1. HfO2 (Pca21), Sc on Hf's site next to Ta on Hf's site: HSE (remark: some electrons of Sc_Hf–Ta_Hf(-6) may be the host's own; Sc_Hf–Ta_Hf(-6) may not be converged) metastable (6-/7-) thermodynamic transition level above the valence band edge 5.98 eV, metastable (6-/7-) thermodynamic transition level below the conduction band edge 0.10 eV
2. hexagonal La2O3 (P-3m1), Ge on La's site next to N on O's site: r²SCAN metastable (4+/3+) thermodynamic transition level above the valence band edge 0.63 eV, metastable (2+/1+) thermodynamic transition level above the valence band edge 1.64 eV, metastable (1+/0) thermodynamic transition level above the valence band edge 0.93 eV, metastable (0/1-) thermodynamic transition level above the valence band edge 3.42 eV
3. β-Ga2O3 (C2/m, monoclinic), nearest-neighbor N_O–H_i pair: HSE (remark: N_O–H_i(+5) may not be converged) metastable (5+/4+) thermodynamic transition level above the valence band edge 0.81 eV, metastable (5+/4+) thermodynamic transition level below the conduction band edge 3.38 eV
4. monoclinic ZrO2 (P21/c), Ge on Zr's site next to N on O's site: HSE (remark: the host may rearrange around Ge_Zr–N_O(+7); Ge_Zr–N_O(+7) may not be converged) metastable (7+/6+) thermodynamic transition level above the valence band edge 1.12 eV, metastable (7+/6+) thermodynamic transition level below the conduction band edge 4.08 eV
5. zinc-blende ZnS (F-43m), Cl on S's site next to interstitial H: r²SCAN metastable (1+/0) thermodynamic transition level above the valence band edge 0.34 eV
6. GaN, nearest-neighbor F_i–F_i pair: r²SCAN (remark: the host may rearrange around F_i–F_i(+1); the host may rearrange around F_i–F_i(0)) metastable (1+/0) thermodynamic transition level above the valence band edge 1.48 eV
7. hafnon (HfSiO4), nearest-neighbor V_O–V_Si pair: r²SCAN (remark: v_O–v_Si can rearrange into a lower defect) metastable (0/1-) thermodynamic transition level above the valence band edge 1.46 eV, metastable (1-/2-) thermodynamic transition level above the valence band edge 1.65 eV
8. HfZrO4 (Pc, monoclinic), nearest-neighbor W_Hf–Y_Hf pair, alloy in an ordered configuration: r²SCAN (remark: some electrons of W_Hf–Y_Hf(-4) may be the host's own) metastable (3-/4-) thermodynamic transition level above the valence band edge 4.13 eV
9. bixbyite In2O3, nearest-neighbor Sn_In–V_In pair: HSE metastable (0/1-) thermodynamic transition level above the valence band edge 2.02 eV, metastable (0/1-) thermodynamic transition level below the conduction band edge 0.58 eV, metastable (1-/2-) thermodynamic transition level above the valence band edge 1.56 eV, metastable (1-/2-) thermodynamic transition level below the conduction band edge 1.04 eV
10. InGaZnO4 (P2/m, monoclinic), nearest-neighbor Sn_In–V_Zn pair, alloy in an ordered configuration: PBE0 (remark: the host may rearrange around Sn_In–v_Zn(+1); Sn_In–v_Zn can rearrange into a lower defect) metastable (1+/0) thermodynamic transition level above the valence band edge 1.25 eV
11. GaAs, nearest-neighbor Si_As–V_As pair: HSE metastable (1-/2-) thermodynamic transition level above the valence band edge 0.93 eV, metastable (1-/2-) thermodynamic transition level below the conduction band edge 0.41 eV
12. α-Al2O3, nearest-neighbor C_Al–Hf_Al pair: HSE metastable (2+/1+) thermodynamic transition level above the valence band edge 4.35 eV, metastable (2+/1+) thermodynamic transition level below the conduction band edge 3.75 eV